DFT results

LAK on r2SCAN geometries gives an O atom (bonded to 1 In and 3 Ga; 2.42 Å from the defect) at an O vacancy (charge +2; the missing O was bonded to 3 In and 1 Ga; nearest metals In at 2.3 Å, In at 2.3 Å, Ga at 2.5 Å, In at 2.9 Å and Ga at 3.6 Å) in amorphous oxide of In and Ga in the atomic ratio 1:2 (remark: such values missed their lab check; a learned potential made the glass; includes a lasting rearrangement of the glass) a quadrupole coupling C_Q of ¹⁷O of 2.16 MHz.

LAK on r2SCAN geometries predicts that an O atom (bonded to 3 In and 1 Zn; to 3 In without the defect; 2.70 Å from the defect) at interstitial H (charge -1; as H on metal; nearest metals In at 2.0 Å, In at 2.1 Å, In at 2.8 Å, In at 3.0 Å and Zn at 3.0 Å) in amorphous In-Zn oxide (In:Zn = 2:1) (remark: such values missed their lab check; a learned potential made the glass; usually not the lowest form at this charge; includes a lasting rearrangement of the glass) has a quadrupole coupling C_Q of ¹⁷O of 1.93 MHz.

r2SCAN predicts that an O atom (bonded to 1 Ga and 2 Zn; 3.53 Å from the defect) at an O vacancy holding one H (charge -1; as H on metal; the missing O was bonded to 1 Ga and 3 Zn; nearest metals Zn at 1.9 Å, Zn at 2.0 Å, Ga at 2.1 Å, Zn at 2.7 Å and Ga at 2.8 Å) in amorphous In-Ga-Zn oxide (In:Ga:Zn = 1:3:6) (remark: such values missed their lab check; a learned potential made the glass; metals trap two of the electrons, and in HSE06 such forms are almost never as stable as charge +1) has a quadrupole coupling C_Q of ¹⁷O of 4.84 MHz and a field-gradient asymmetry η of 0.69.

r2SCAN predicts that an O atom (bonded to 1 Ga and 3 Zn; to 1 Ga and 2 Zn without the defect; 2.78 Å from the defect) at an O vacancy holding two H (charge 0; as two H on metals; the missing O was bonded to 1 Ga and 3 Zn; nearest metals Zn at 2.0 Å, Ga at 2.2 Å, Zn at 2.3 Å, Zn at 2.3 Å and Ga at 3.3 Å) in amorphous oxide of Ga and Zn in the atomic ratio 1:2 (remark: such values missed their lab check; a learned potential made the glass; the sign means little, as η is near 1) has a quadrupole coupling C_Q of ¹⁷O of -3.15 MHz and a field-gradient asymmetry η of 0.95.

r2SCAN gives an O atom (bonded to 1 Ga and 3 Zn; 3.30 Å from the defect) at an O vacancy with one H 3.7 Å away (charge -1; as H on metal; the missing O was bonded to 2 Ga and 1 Zn; the metals nearest to the vacant site are Zn at 1.4 Å, In at 1.9 Å, Zn at 2.3 Å, Ga at 3.0 Å and Zn at 3.3 Å) in amorphous In-Ga-Zn oxide (In:Ga:Zn = 1:1:2) (remark: such values missed their lab check; a learned potential made the glass; metals trap two of the electrons, and in HSE06 such forms are almost never as stable as charge +1; the sign means little, as η is near 1) a quadrupole coupling C_Q of ¹⁷O of -2.77 MHz and a field-gradient asymmetry η of 0.99.

HSE06 on r2SCAN geometries predicts that an O atom (bonded to 4 In; 3.77 Å from the defect) at two interstitial H from a split H2 (charge 0; as one H on metal and a hydroxyl; the metals nearest to either H are In at 1.7 Å, In at 2.7 Å, In at 2.8 Å, In at 2.9 Å and In at 3.2 Å) in In2O3 (amorphous) (remark: such values missed their lab check; a learned potential made the glass; includes a lasting rearrangement of the glass) has a quadrupole coupling C_Q of ¹⁷O of -1.86 MHz.

HSE06 on r2SCAN geometries predicts that an O atom (bonded to 2 In and 2 Zn at 2.00 to 2.18 Å) in a-In–Ga–Zn–O with cation ratio In:Ga:Zn = 2:1:3 (defect-free, melt-quenched sample 6) (remark: such values missed their lab check; a learned potential made the glass) has a quadrupole coupling C_Q of ¹⁷O of 1.87 MHz.

r2SCAN predicts that an O atom (bonded to 3 In and 1 Ga; 2.79 Å from the defect) at interstitial H (charge -1; as H on metal; nearest metals In at 1.8 Å, Ga at 2.5 Å, Ga at 2.8 Å, Ga at 2.9 Å and Ga at 3.0 Å) in amorphous oxide of In and Ga in the atomic ratio 2:1 (remark: such values missed their lab check; a learned potential made the glass; usually not the lowest form at this charge; includes a lasting rearrangement of the glass; the sign means little, as η is near 1) has a quadrupole coupling C_Q of ¹⁷O of -2.57 MHz and a field-gradient asymmetry η of 0.92.

r2SCAN gives an O atom (bonded to 2 In and 2 Zn at 1.98 to 2.23 Å) in amorphous oxide of In and Zn in the atomic ratio 1:2 (defect-free, melt-quenched sample 4) (remark: such values missed their lab check; a learned potential made the glass; the sign means little, as η is near 1) a quadrupole coupling C_Q of ¹⁷O of 2.35 MHz and a field-gradient asymmetry η of 0.94.

HSE06 on r2SCAN geometries predicts that an O atom (bonded to 3 Ga; 2.60 Å from the defect) at an O vacancy holding one H (charge -1; as H on metal; the missing O was bonded to 3 Ga; nearest metals Ga at 1.4 Å, Ga at 1.9 Å, Ga at 2.0 Å, Ga at 3.2 Å and Ga at 3.5 Å) in amorphous oxide of In and Ga in the atomic ratio 1:5 (remark: such values missed their lab check; a learned potential made the glass; metals trap two of the electrons, and in HSE06 such forms are almost never as stable as charge +1) has a quadrupole coupling C_Q of ¹⁷O of 4.17 MHz.

r2SCAN gives an O atom (bonded to 1 In and 2 Ga; 3.00 Å from the defect) at an O vacancy (charge +2; the missing O was bonded to 2 Ga and 1 Zn; nearest metals Ga at 2.3 Å, Zn at 2.4 Å, Ga at 2.6 Å, Ga at 3.5 Å and Ga at 3.6 Å) in a-In–Ga–Zn–O with cation ratio In:Ga:Zn = 1:4:1 (remark: such values missed their lab check; a learned potential made the glass) a quadrupole coupling C_Q of ¹⁷O of 4.88 MHz and a field-gradient asymmetry η of 0.23.

HSE06 on r2SCAN geometries gives an O atom (bonded to 2 Ga and 1 Zn; 2.52 Å from the defect) at an O vacancy (charge +2; the missing O was bonded to 1 Ga and 3 Zn; nearest metals Zn at 2.4 Å, Zn at 2.5 Å, Zn at 2.6 Å, Ga at 2.7 Å and In at 3.1 Å) in amorphous In-Ga-Zn oxide (In:Ga:Zn = 3:2:1) (remark: such values missed their lab check; a learned potential made the glass) a quadrupole coupling C_Q of ¹⁷O of 5.49 MHz.

LAK on r2SCAN geometries gives an O atom (bonded to 1 In and 2 Ga; 2.94 Å from the defect) at an O vacancy holding one H (charge +1; as H on metal; the missing O was bonded to 1 In and 2 Ga; nearest metals Ga at 1.9 Å, In at 2.3 Å, Ga at 2.8 Å, In at 3.5 Å and In at 3.6 Å) in amorphous In-Ga oxide (In:Ga = 1:1) (remark: such values missed their lab check; a learned potential made the glass) a quadrupole coupling C_Q of ¹⁷O of 5.10 MHz.

r2SCAN gives an O atom (bonded to 2 Ga and 1 Zn; 3.72 Å from the defect) at an O vacancy holding two H (charge 0; as two H on metals; the missing O was bonded to 2 Ga and 2 Zn; nearest metals Zn at 1.7 Å, Ga at 2.0 Å, Ga at 2.2 Å, Zn at 2.4 Å and Zn at 3.5 Å) in amorphous oxide of Ga and Zn in the atomic ratio 2:1 (remark: such values missed their lab check; a learned potential made the glass) a quadrupole coupling C_Q of ¹⁷O of 6.56 MHz and a field-gradient asymmetry η of 0.71.

LAK on r2SCAN geometries predicts that an O atom (bonded to 1 In, 1 Ga and 1 Zn; 2.84 Å from the defect) at interstitial H (charge -1; as H on metal; nearest metals Zn at 1.6 Å, Zn at 1.7 Å, Ga at 3.0 Å, Ga at 3.1 Å and Zn at 3.6 Å) in a-In–Ga–Zn–O with cation ratio In:Ga:Zn = 1:1:4 (remark: such values missed their lab check; a learned potential made the glass; usually not the lowest form at this charge) has a quadrupole coupling C_Q of ¹⁷O of 4.02 MHz.

r2SCAN gives an O atom (bonded to 3 In at 2.07 to 2.13 Å) in a-In–Ga–Zn–O with cation ratio In:Ga:Zn = 4:1:1 (defect-free, melt-quenched sample 6) (remark: such values missed their lab check; a learned potential made the glass) a quadrupole coupling C_Q of ¹⁷O of 4.94 MHz and a field-gradient asymmetry η of 0.43.